DFT results

* N_O in a-InGaZnO4, mean value over the sites: HSE06 hybrid DFT (remark: a learned potential made the glass; not checked against measurements, and a related check on crystals missed) energy of reaction of ½N2 with the oxygen vacancy of charge 0 to give a filled site of charge -1 (Fermi level at the bottom of the conduction band, negative if energetically favourable) 0.28 eV, energy of reaction of ½N2 with the oxygen vacancy of charge +2 to give a filled site of charge -1 (Fermi level at the bottom of the conduction band, negative if energetically favourable) 0.17 eV